Calculated properties

Task: estimate the HSE06 result for barium substituting for titanium in cubic TiSrO$_{3}$ [Pm-3m].
Answer: d$_{min}$(Ba–O), q = 0 2.34 Å, distance of the Ba atom from the lattice site, charge 0 0.71 Å, d$_{min}$(Ba–O), q = -2 2.31 Å and distance of the Ba atom from the lattice site, charge -2 0.49 Å

Task: estimate the HSE06 result for barium substituting for hafnium in monoclinic HfO$_{2}$ [P2$_{1}$/c].
Answer: d$_{min}$(Ba–O), q = +2 2.34 Å, distance of the Ba atom from the lattice site, charge +2 0.72 Å, d$_{min}$(Ba–O), q = 0 2.34 Å and distance of the Ba atom from the lattice site, charge 0 0.54 Å

Task: estimate the HSE06 result for barium substituting for lithium in rhombohedral NbLiO$_{3}$ [R3c].
Answer: d$_{min}$(Ba–O), q = +1 2.38 Å, distance of the Ba atom from the lattice site, charge +1 0.54 Å, d$_{min}$(Ba–O), q = 0 2.39 Å and distance of the Ba atom from the lattice site, charge 0 0.56 Å